Crystal  Symmetry  Case  Functional  Remark  Work function [eV]  measured
AgSeO3  P21/m  two-dimensional (2D) nanosheet, layer number N = 1  vdW-DF2  -  6.25  -
Au2Zn2Al  -  (010) slab, ca. 14 Å thick, in the ordered crystal's own setting, outermost Au sites occupied by Ni  r²SCAN  doubtful: the cells may differ in a second way, such as a distortion that only some of them made, so their differences needn't come from the stated change  4.55  -
BaTiBi3  P63/mmc  (10-10) surface, 13.0 Å film  PBEsol  -  3.69  -
LaZn2As2  -  (10-11) slab, ca. 10 Å thick, in the ordered crystal's own setting, outermost Zn sites occupied by Mg  r²SCAN  -  2.71  -
TaIr5(010) surface  Cmmm  slab thickness = 11.6 Å  r²SCAN  -  5.00  -
Ti4CuGaN2(11-20) surface  P-6m2  slab thickness = 7.4 Å  r²SCAN  -  3.13  -
HfTiTaPd(110) surface  P4mm  slab thickness = 9.1 Å  mBEEF  -  4.14  -
La3Au2Si4(001) surface  C2/m  slab thickness = 8.3 Å  r²SCAN  -  3.91  -
Zr2O  -  (010) slab, thickness ~8 Å, Sn replacing the outermost Zr atoms  HISS  doubtful: this k-mesh is coarse for a metal  4.25  -
La2Rh2In3  C2/m  (100) surface, 4.7 Å film  r²SCAN  -  2.60  -
Mg7Sn(100) surface  I4/mmm  slab thickness = 8.9 Å  BEEF-vdW  -  3.88  -
W6Fe7  R-3m  (10-11) surface, 12.0 Å film  r²SCAN  doubtful  4.43  -
NbWGe4(110) surface  C2/m  slab thickness = 6.2 Å  LDA  -  4.85  -
ordered Ta1.5Nb0.5Mn  -  (110) slab, ~9 Å thick ({110} of the parent cubic lattice)  HSE06  -  4.70  -
La7Bi3N2(100) surface  Cmmm  slab thickness = 7.7 Å  HSE06  -  2.61  -
NbPt4Pd2  -  (110) slab, ca. 11 Å thick, in the ordered crystal's own setting, outermost Pd sites occupied by Au  rVV10  -  5.41  -
OsOCl2  Immm  two-dimensional (2D) nanosheet, 2 monolayers  r²SCAN  doubtful  5.17  -
Ti2TaC2N(10-10) surface  P-3m1  slab thickness = 5.3 Å  PBEsol  -  4.09  -
Pt3Zn2(110) surface  P4/mmm  slab thickness = 4.0 Å  LDA  -  5.34  -
Ti4Ni2P3(010) surface  Amm2  slab thickness = 10.7 Å  PBEsol  doubtful: the smearing may have much effect on the result  3.72  -
FeCoGaSi(110) surface  F-43m  slab thickness = 3.9 Å  HSE06  doubtful: the cells may be in different spin or electronic states, so their differences needn't come from the stated change  4.32  -
Mn3Al2B2(100) surface  Cmmm  slab thickness = 4.3 Å  r²SCAN  -  4.22  -
MoPt3Ni3  P63/m  (0001) surface, 4.3 Å film  r²SCAN  -  5.24  -
9R copper(10-11) surface  -  slab thickness = 10.8 Å  HSE06  -  4.54  Cu (Fm-3m): work function = 4.6 eV (typical value)
Y2IrNi(010) surface  Amm2  slab thickness = 7.7 Å  HSE12s  -  3.22  -
CuIn3  P21/m  (010) surface, 7.9 Å film  HSE06  -  3.89  -
LaPdZnGe2(100) surface  I-4m2  slab thickness = 4.2 Å  PBEsol  doubtful  4.13  -
Y5CS5(100) surface  C2/m  slab thickness = 11.5 Å  LDA  -  3.75  -
Co2AgAl(11-20) surface  P3m1  slab thickness = 6.7 Å  r2SCAN+rVV10  -  4.34  -
MgLaAu4Zn2(10-10) surface  R-3m  slab thickness = 5.1 Å  HSE06  -  3.67  -
WAl(100) surface  P4/nmm  slab thickness = 13.0 Å  HSE06  -  4.17  -
La3Bi2Se  P-3m1  (10-10) surface, 15.7 Å film  LDA  -  3.35  -